At the PBE0-D3(BJ)//ωB97X-D3(BJ) level, the gas-phase dissociative ionization e⁻ + InEt2 → InEt⁺ + C2H5 + 2 e⁻ (remark: not checked against measurements) shows a thermochemical threshold E$_{th}$(0 K) of 7.75 eV.